* RbAgI4 in C2/m: r²SCAN+rVV10 shifted to the HSE06 gap optical absorption edge at 10 μm⁻¹ (direct transitions only) 2.12 eV, limiting efficiency of a 0.5-micrometre-thick solar cell based on the direct absorption spectrum 20.2 %
* C13H13NO5 in Pc, monoclinic: r²SCAN+rVV10 average net Bader charge per C atom 0.36 e, average net Bader charge per H atom 0.23 e, average net Bader charge per O atom -1.26 e, average net Bader charge per N atom -1.32 e
* Fe1 Ge2 Ti1 in P4/nmm, tetragonal: r2SCAN plasma frequency 2.93 eV, √⟨v_F²⟩ 3.35 ×10⁵ m/s, bulk resistivity × electron mean free path 21.8 ×10⁻¹⁶ Ω m², ω_p,min 1.00 eV, highest plasma frequency ω_p in any direction 3.51 eV, ρ_0λ along the best axis 15.4 ×10⁻¹⁶ Ω m²
* Gd5O4(TeO3)2I3 in C2/m: r2SCAN average net Bader charge per Gd atom 2.16 e, average net Bader charge per Te atom 2.28 e, average net Bader charge per I atom -0.67 e, average net Bader charge per O atom -1.34 e